## Cs3Mn2I8 (R-3m)
r²SCAN+U+rVV10 results
occupation n_5p per Cs atom: 6.0
DOS-weighted average of E − EF over occupied Cs 5p states: -7.66 eV
occupation n_3d per Mn atom: 5.3
DOS-weighted average of E − EF over occupied Mn 3d states: -3.70 eV
occupation n_5p per I atom: 5.6
DOS-weighted average of E − EF over occupied I 5p states: -1.45 eV

## ZrO2 (Pca21)
r²SCAN results
occupation n_4d per Zr atom: 1.7
centre of gravity of the occupied Zr 4d states with respect to the top of the valence band: -3.31 eV
occupation n_2p per O atom: 4.9
centre of gravity of the occupied O 2p states with respect to the top of the valence band: -2.30 eV

## La2CoSi3 (P6/mmm)
r²SCAN results
occupation n_3p per Si atom: 2.9
DOS-weighted average of E − EF over occupied Si 3p states: -3.01 eV

## LaSc2Ni9 (P63/mmc)
r²SCAN results
occupation n_3d per Ni atom: 8.9
DOS-weighted average of E − EF over occupied Ni 3d states: -1.93 eV

## Ba4AgGe3 (Pmm2)
r²SCAN results
occupation n_5p per Ba atom: 6.0
DOS-weighted average of E − EF over occupied Ba 5p states: -14.11 eV
occupation n_4d per Ag atom: 9.8
DOS-weighted average of E − EF over occupied Ag 4d states: -4.93 eV
occupation n_4s per Ge atom: 1.7
DOS-weighted average of E − EF over occupied Ge 4s states: -7.88 eV

## BaRu3Sn6 (Cmcm)
r²SCAN results
occupation n_5p per Ba atom: 6.0
DOS-weighted average of E − EF over occupied Ba 5p states: -13.93 eV
occupation n_4d per Ru atom: 7.6
DOS-weighted average of E − EF over occupied Ru 4d states: -2.18 eV
occupation n_5s per Sn atom: 1.5
DOS-weighted average of E − EF over occupied Sn 5s states: -7.31 eV

## CaBiFe2O6 (I4mm)
r²SCAN+U results
occupation n_6s per Bi atom: 1.8
DOS-weighted average of E − EF over occupied Bi 6s states: -8.72 eV
occupation n_6p per Bi atom: 1.3
DOS-weighted average of E − EF over occupied Bi 6p states: -3.71 eV
occupation n_3d per Fe atom: 5.7
DOS-weighted average of E − EF over occupied Fe 3d states: -5.64 eV

## ScAgSn (P6_3mc)
r²SCAN results
occupation n_3d per Sc atom: 1.8
DOS-weighted average of E − EF over occupied Sc 3d states: -2.04 eV
occupation n_4d per Ag atom: 9.7
DOS-weighted average of E − EF over occupied Ag 4d states: -5.76 eV
occupation n_5s per Sn atom: 1.5
DOS-weighted average of E − EF over occupied Sn 5s states: -8.11 eV

## CsScSnF6 (P3)
r²SCAN results
occupation n_5p per Cs atom: 6.0
centre of gravity of the occupied Cs 5p states with respect to the top of the valence band: -5.80 eV
occupation n_3d per Sc atom: 1.0
centre of gravity of the occupied Sc 3d states with respect to the top of the valence band: -3.70 eV
occupation n_5s per Sn atom: 1.8
centre of gravity of the occupied Sn 5s states with respect to the top of the valence band: -2.77 eV

## GdPdPtIn (P6_3mc)
r²SCAN results
occupation n_5d per Pt atom: 9.0
DOS-weighted average of E − EF over occupied Pt 5d states: -3.29 eV
occupation n_5s per In atom: 1.2
DOS-weighted average of E − EF over occupied In 5s states: -6.12 eV
occupation n_5p per In atom: 2.1
DOS-weighted average of E − EF over occupied In 5p states: -3.12 eV

## Fr2KGa9 (I-4m2)
r²SCAN results
occupation n_3p per K atom: 6.0
centre of gravity of the occupied K 3p states with respect to the top of the valence band: -15.77 eV
occupation n_4s per Ga atom: 1.1
centre of gravity of the occupied Ga 4s states with respect to the top of the valence band: -6.10 eV
occupation n_4p per Ga atom: 2.2
centre of gravity of the occupied Ga 4p states with respect to the top of the valence band: -3.02 eV

## V3O7 (Pmmn)
r²SCAN+U+rVV10 results
occupation n_3d per V atom: 2.9
centre of gravity of the occupied V 3d states with respect to the top of the valence band: -4.49 eV
occupation n_2p per O atom: 4.7
centre of gravity of the occupied O 2p states with respect to the top of the valence band: -3.99 eV

## As2Te (P-3m1)
r²SCAN+rVV10 results
occupation n_5p per Te atom: 4.0
DOS-weighted average of E − EF over occupied Te 5p states: -3.49 eV

## Zr6Al2S (P2_1/c)
r²SCAN results
occupation n_4d per Zr atom: 3.1
DOS-weighted average of E − EF over occupied Zr 4d states: -1.43 eV
occupation n_3p per Al atom: 2.5
DOS-weighted average of E − EF over occupied Al 3p states: -1.76 eV
occupation n_3p per S atom: 4.3
DOS-weighted average of E − EF over occupied S 3p states: -5.75 eV

## HfZrAg2Ge4 (P4mm)
r²SCAN results
occupation n_5d per Hf atom: 3.2
DOS-weighted average of E − EF over occupied Hf 5d states: -2.44 eV
occupation n_4d per Zr atom: 3.2
DOS-weighted average of E − EF over occupied Zr 4d states: -2.14 eV
occupation n_4d per Ag atom: 9.8
DOS-weighted average of E − EF over occupied Ag 4d states: -5.11 eV

## ScNi6Si6 (P6/mmm)
r²SCAN results
occupation n_3d per Sc atom: 2.2
DOS-weighted average of E − EF over occupied Sc 3d states: -2.90 eV
occupation n_3d per Ni atom: 8.9
DOS-weighted average of E − EF over occupied Ni 3d states: -2.73 eV
occupation n_3p per Si atom: 3.0
DOS-weighted average of E − EF over occupied Si 3p states: -4.70 eV